Simulation summary

DFT-r2SCAN predicts that the (001) face of CaGa2Se4 (calcium selenogallate) in Fddd has a surface formation energy of 0.40 J/m².
DFT-r2SCAN predicts that the (112) face of Fe5Co in P4/mmm has a surface formation energy of 2.79 J/m².
DFT-r2SCAN gives the (201) surface of V2WO8 in Cm (remark: may be polar) a surface formation energy of 0.59 J/m².
r2SCAN+rVV10 predicts that the (11-20) face of CsBaBr3 in R3c has a surface formation energy of 0.26 J/m².
r2SCAN+rVV10 predicts that the (001) face of Ag2CuSbTe4 in I-42m (remark: perhaps lowered by a distortion) has a surface formation energy of 0.32 J/m².
DFT-r2SCAN predicts that the (023) face of MgZr2O5 in Cmcm has a surface formation energy of 1.07 J/m².
DFT-r2SCAN predicts that the (10-12) face of α-gadolinium has a surface formation energy of 1.05 J/m².
r2SCAN+rVV10 predicts that the (0001) surface of Cs2RbAg3P2 in R-3m has a surface formation energy of 0.29 J/m².
r2SCAN+rVV10 gives the (101) face of Mg2PtO4 in Imma a surface formation energy of 1.78 J/m².
DFT-r2SCAN gives the (001) face of NaAg2GaF6 in P2_1/c a surface formation energy of 0.51 J/m².
DFT-r2SCAN gives the (0001) face of 10H-silicon carbide in P3m1 (remark: may be polar) a surface formation energy of 4.29 J/m². When SiC (phase not stated) is measured, the mean surface energy is 2.8 J/m² (ceramic).
DFT-r2SCAN predicts that the (10-10) face of Sr9Sn3O2 in P-3m1 has a surface formation energy of 0.63 J/m².
DFT-r2SCAN predicts that the (221) surface of Sn3Te4 in Pm-3m has a surface formation energy of 0.05 J/m².
DFT-r2SCAN predicts that the (211) face of Na2CaP4O12 in P4/nbm (remark: perhaps lowered by a distortion) has a surface formation energy of 0.78 J/m².
DFT-r2SCAN predicts that the (110) face of ordered GaAs0.875P0.125 in F-43m has a surface formation energy of 0.74 J/m².
DFT-r2SCAN predicts that the (011) face of Ti5Ru in C2/m has a surface formation energy of 2.19 J/m².
DFT-r2SCAN gives the (112) face of Li2Sm2Si3 in Cmcm a surface formation energy of 1.14 J/m².
DFT-r2SCAN predicts that the (130) face of Pr2Rh2Cu in Cmce has a surface formation energy of 1.25 J/m².
r2SCAN+rVV10 gives the (10-10) face of Ti3SiC2 (titanium silicon carbide) in P6_3/mmc a surface formation energy of 2.35 J/m².
DFT-r2SCAN predicts that the (201) surface of FeCoSi in Pnma (remark: perhaps lowered by a distortion) has a surface formation energy of 1.89 J/m².
DFT-r2SCAN gives the (0001) face of Hf2VIr3 in R-3m a surface formation energy of 2.71 J/m².
DFT-r2SCAN predicts that the (11-20) surface of SrRh12B6 in R-3m has a surface formation energy of 2.09 J/m².
r2SCAN+rVV10 gives the (0001) face of LiY3Te4 in R-3m a surface formation energy of 0.35 J/m².
r2SCAN+U+rVV10 predicts that the (213) face of Cu2CdO4 in I4_1/a (remark: may be polar) has a surface formation energy of 1.71 J/m².